DFT results

HSE06 gives Cl replacing Se (3-fold site) in orthorhombic Sr$_2$GeSe$_4$ (Ama2, no. 40) (1 of 16 replaced) (remark: doubtful: a label or description may not fit the structure that was computed) a mean distance from the doped site to its nearest neighbour of 2.868 Å. r²SCAN+SOC predicts that monoclinic Y$_6$AsSe$_5$ (C2/m, no. 12) (remark: doubtful: it includes the strain energy of another functional's geometry) has an energy of formation of -2.03 eV per atom. PET-OMat-S (machine-learned potential) predicts that Au3In4Sn2 (I-4m2) has a lowest optical phonon at the zone centre (negative if imaginary) of 34.68 cm⁻¹. r²SCAN+D3(BJ) gives a two-dimensional crystal of monoclinic SbAsO$_3$ (P2$_1$/c, no. 14) (2-layer) an electron affinity of 1.96 eV. PBEsol gives Sn replacing vanadium (8-fold site) in rhombohedral V$_3$Mn$_4$Si (R$\bar{3}$m, no. 166) (1 of 12 replaced) a density of states within about 0.4 eV of the Fermi level of 0.648 states/eV per atom, a spin polarisation near the Fermi level of -35.77 %, a net spin moment of the cell of 4.927 μB and a largest spin moment on one atom of 0.798 μB. PBEsol gives a two-dimensional crystal of ordered Ga$_{0.5}$Al$_{0.5}$Se (remark: doubtful) an ionization potential of 5.61 eV. r2SCAN gives a neutral Mg vacancy defect (site 3 of 3) in orthorhombic Mg$_5$In (Cmmm, no. 65) (36-site supercell) a density of states within about 0.4 eV of the Fermi level of 0.417 states/eV per atom. revTPSS gives rhombohedral Ru$_3$IrS$_8$ (R$\bar{3}$, no. 148) (remark: doubtful: it includes the strain energy of another functional's geometry) an energy of mixing from IrS2 and RuS2 in the Pa-3 structure of -1.845 meV/atom. PBEsol predicts that Sb replacing Si in monoclinic LaAuZn$_2$Si (C2, no. 5) (1 of 5 replaced) has a density of states within about 0.4 eV of the Fermi level of 0.349 states/eV per atom. PBEsol predicts that a (11$\bar{2}$0) slab of rhombohedral LuBiO$_3$ (R3c, no. 161) (5.9 Å thick layer) has a surface energy of 0.74 J/m². mTASK predicts that the (110) surface of MgHfZrAg (P4mm) (11.1 Å film) has a density of states within about 0.2 eV of the Fermi level of 0.649 states/eV per atom. SevenNet-l3i5 (machine-learned potential) gives a neutral S vacancy defect in monoclinic ZrSSe (P2/m, no. 10) (24-atom host supercell, chemical potentials taken from the elemental phases) (remark: doubtful: it includes the strain energy of another functional's geometry) a defect formation energy of 2.20 eV. GAM predicts that monoclinic MgCd$_2$Se$_3$ (C2, no. 5) (remark: doubtful: it includes the strain energy of another functional's geometry) has an energy of mixing from CdSe and MgSe in the P3121 structure of 7.480 meV/atom. SevenNet-0 (machine-learned potential) predicts that orthorhombic Sr$_2$Cu$_2$ScAlN$_2$ (Imma, no. 74) (remark: doubtful: it relaxed to a cell whose proportions differ from the given one's by over 8%) has a volume of 19.2 Å³ per atom. r²SCAN+D4 gives a (010) slab of monoclinic K$_2$HSBr (P2$_1$/m, no. 11) (7.2 Å thick layer) a surface energy of 0.28 J/m². SCAN+rVV10 gives the neutral K self-interstitial in rhombohedral KNa$_2$BiBr$_6$ (R3, no. 146) (30-atom host supercell, chemical potentials taken from the elemental phases) (remark: doubtful: it includes the strain energy of another functional's geometry) a defect formation energy of -1.09 eV.